{"compound": "InAlP2", "space_group": "P-4m2", "system": "Pb on Al's site", "method": "DD-RSH-CAM", "remark": "spin-orbit coupling matters here, and is left out; this method missed its lab check", "transition level above valence band (+1/0) [eV]": 1.56, "transition level below conduction band (+1/0) [eV]": 0.81, "transition level above valence band (0/-1) [eV]": 1.90, "transition level below conduction band (0/-1) [eV]": 0.47}
{"compound": "beta-Ga2O3", "space_group": "C2/m", "system": "Be on Ga's site next to C on O's site, charge +3, on the Ga site with 6 O at 1.94 to 2.07 Å and the O site with 4 Ga at 1.87 to 2.07 Å, atom: O with 1 C at 1.30 Å and 1 Ga at 1.95 Å, 1.3 Å from the defect", "method": "r2SCAN", "Bader charge of O (ground state) [e]": -1.26, "change in the Bader charge of O (from the perfect crystal) [e]": 0.04}